First-principles data

B2GP-PLYP-D3(BJ)//ωB97X-D3(BJ) predicts that dissociative ionization of gas-phase TiI3 by electron impact to give TiI2⁺ + I + 2e⁻ (remark: not checked against measurements; includes a large, rough spin-orbit shift) has a thermodynamic threshold energy at 0 K of 10.78 eV.

ωB97M-V//ωB97X-D3(BJ) predicts that the gas-phase ion-pair formation e⁻ + InMe2(nPr) → InMe(nPr)⁺ + CH3⁻ + e⁻ (remark: not checked against measurements) has a thermodynamic threshold energy at 0 K of 8.34 eV.

B2GP-PLYP-D3(BJ)//ωB97X-D3(BJ) gives the gas-phase dissociative electron attachment e⁻ + ZrF2(NMe2) → ZrF2 + NMe2⁻ (remark: not checked against measurements; a ground state's spin is unsure) a thermodynamic threshold energy at 0 K of 3.79 eV.

ωB97M-V//ωB97X-D3(BJ) gives the gas-phase dissociative electron attachment e⁻ + Zr(OH) → Zr⁻ + OH (remark: not checked against measurements; an atom's spin-orbit lowering may be too small) a thermodynamic threshold energy at 0 K of 4.89 eV.

B2GP-PLYP-D3(BJ)//ωB97X-D3(BJ) predicts that dissociative electron attachment to gas-phase CoCl2(NH2) forming NH2⁻ and CoCl2 (remark: not checked against measurements; an electronic state is unsure) has a thermodynamic threshold energy at 0 K of 0.36 eV.

B2GP-PLYP-D3(BJ)//ωB97X-D3(BJ) gives the gas-phase dissociative ionization e⁻ + Ru(EtCp)(CO) → Ru(CO)⁺ + EtCp + 2 e⁻ (remark: not checked against measurements) a thermodynamic threshold energy at 0 K of 11.50 eV.

r²SCAN-D4//ωB97X-D3(BJ) predicts that the gas-phase dissociative ionization e⁻ + Zn(EtCp)2 → Zn(EtCp) + EtCp⁺ + 2 e⁻ (remark: not checked against measurements; a ground state's spin is unsure) has a thermodynamic threshold energy at 0 K of 10.14 eV.

PBE0-D3(BJ)//ωB97X-D3(BJ) gives the gas-phase dissociative electron attachment e⁻ + SiEt2Cl → SiEt2⁻ + Cl (remark: not checked against measurements) a thermodynamic threshold energy at 0 K of 3.34 eV.

ωB97M-V//ωB97X-D3(BJ) gives the gas-phase dissociative electron attachment e⁻ + ZnCpMe → ZnCp + CH3⁻ (remark: not checked against measurements) a thermodynamic threshold energy at 0 K of 3.04 eV.

B2GP-PLYP-D3(BJ)//ωB97X-D3(BJ) predicts that the gas-phase ion-pair formation e⁻ + MoF4Cl → MoF3Cl⁺ + F⁻ + e⁻ (remark: not checked against measurements) has a thermodynamic threshold energy at 0 K of 9.77 eV.

r²SCAN-D4//ωB97X-D3(BJ) gives the gas-phase dissociative electron attachment e⁻ + GaMe3 → GaMe2⁻ + CH3 (remark: not checked against measurements) a thermodynamic threshold energy at 0 K of 2.09 eV.

PBE0-D3(BJ)//ωB97X-D3(BJ) gives the ionizing collision of an electron with a free SbF molecule yielding Sb + F⁺ + 2e (remark: not checked against measurements) a thermodynamic threshold energy at 0 K of 21.50 eV.

B2GP-PLYP-D3(BJ)//ωB97X-D3(BJ) predicts that dissociative ionization of gaseous Co(O)H into CoH + O⁺ + 2 e⁻ by electron impact (remark: not checked against measurements; spin-contaminated; an electronic state is unsure) has a thermodynamic threshold energy at 0 K of 18.28 eV.

ωB97M-V//ωB97X-D3(BJ) predicts that the electron-attachment-induced fragmentation of vapor-phase SiHFClI into SiHFI⁻ and neutral Cl (remark: not checked against measurements) has a thermodynamic threshold energy at 0 K of 2.33 eV.

ωB97M-V//ωB97X-D3(BJ) predicts that the dissociative ionization channel e⁻ + Rh(OAc) → OAc⁺ + Rh + 2e⁻ (gas phase, rearranged cation) (remark: not checked against measurements; a ground state's spin is unsure; an atom's spin-orbit lowering may be too small) has a thermodynamic threshold energy at 0 K of 11.46 eV.

ωB97M-V//ωB97X-D3(BJ) predicts that dissociative electron attachment to gas-phase CFClI yielding I⁻ and CFCl (remark: not checked against measurements) has a thermodynamic threshold energy at 0 K of -1.82 eV.